Calculated properties

With r2SCAN meta-GGA, we obtain for an O atom (bonded to 3 In and 1 Zn; 2.37 Å from the defect) at an O vacancy holding one H (charge +1; as H on metal; the missing O was bonded to 3 In and 1 Ga; nearest metals Ga at 1.9 Å, In at 2.3 Å, In at 2.4 Å, In at 2.5 Å and In at 3.0 Å) in a-InGaZnO₄ at a low density of 5.53 g/cm³ (remark: such values missed their lab check; a learned potential made the glass) a ¹⁷O C_Q of -1.65 MHz and an asymmetry parameter of the nuclear quadrupole interaction of 0.11.